Calculated properties

According to DFT-PBEsol, YCd₂SbO₆ (R3) has a formation energy of -1.91 eV per atom.

According to PET-OMAD-S (machine-learned potential), V₂RhC (R3m) has a formation energy of -0.54 eV per atom.

According to DFT-r2SCAN, CaPbCdO₂Cl₂ (Cm) has a formation energy of -1.92 eV per atom.

According to r2SCAN+D3(BJ)+SOC, BaRh2P2 (I4/mmm) has a formation energy of -1.10 eV per atom.